Calculated properties

Crystal & Space group & Functional & Bulk modulus B [GPa] \\
\hline
MgZr2Ni9 & P4/mmm & r2SCAN & 173 \\